MgZnO₂ (Pmc21) with 12.5% of the Mg sites occupied by Si (2.6×10²¹ cm⁻³), ordered alloy phase, periodic dopants in the neutral charge state, undoped r2SCAN lattice vectors, spin-orbit effects omitted / TASK on r2SCAN geometries (remark: the same calculation in HSE06 missed its lab check) / optical (conductivity) effective mass of electrons 0.864 m0 / unscreened plasma frequency 2.91 eV
2H-WSe₂ (P63/mmc) containing 2.0×10²¹ cm⁻³ substitutional Br_Se defects (6.25% of Se sites), bulk layered host at its undoped r2SCAN+rVV10 lattice constants, regularly spaced neutral dopants, without spin-orbit effects / r2SCAN on r2SCAN+rVV10 geometries (remark: the same calculation in HSE06 missed its lab check; the band is ill-defined at some k-points; the mass is rough, as the band is strongly mixed; the sampled k-points may miss some valleys) / optical (conductivity) effective mass of electrons 0.755 m0 / unscreened plasma frequency 1.92 eV